Within r2SCAN+rVV10, Al(OiPr)3 adsorbed on α-cristobalite SiO2(101) with 4.9 single silanols per nm² (0.61 intact molecules per nm²) is found to have a deformation energy of the substrate of 0.39 eV, an adsorbate strain energy (distortion/interaction analysis) of 0.59 eV, an interaction energy between the distorted adsorbate and distorted surface of -3.12 eV and a non-local dispersion part of the adsorption energy of -0.57 eV.
Within r2SCAN+rVV10, Zr(NEtMe)4 adsorbed on Si(110), with one H on each top Si atom (0.60 intact molecules per nm²) is found to have a deformation energy of the substrate of 0.01 eV, an adsorbate strain energy (distortion/interaction analysis) of 0.18 eV, an interaction energy between the distorted adsorbate and distorted surface of -0.86 eV and a non-local dispersion part of the adsorption energy of -0.63 eV.
Within r2SCAN+rVV10, SiI4 adsorbed on hydroxylated α-Al2O3(0001), with 15.3 bridging OH per nm² (coverage 0.73 per nm², intact) is found to have a deformation energy of the substrate of 0.01 eV, an adsorbate strain energy (distortion/interaction analysis) of 0.00 eV, an interaction energy between the distorted adsorbate and distorted surface of -0.62 eV, a non-local dispersion part of the adsorption energy of -0.42 eV, a ZPE change on adsorption of 0.01 eV and a highest-frequency harmonic mode of the adsorbate of 405 cm-1.
MoCl5 adsorbed on amorphous HfO2 with 6.7 OH per nm² (coverage 0.84 per nm², intact) was studied in r2SCAN+rVV10 (remark: one small patch, and a learned potential made the glass; a bond of the surface opens), where its deformation energy of the substrate equals 3.70 eV, its adsorbate strain energy (distortion/interaction analysis) equals 1.74 eV, its interaction energy between the distorted adsorbate and distorted surface equals -8.31 eV, its non-local dispersion part of the adsorption energy equals -0.64 eV, its ZPE change on adsorption equals 0.03 eV and its highest-frequency harmonic mode of the adsorbate equals 808 cm-1.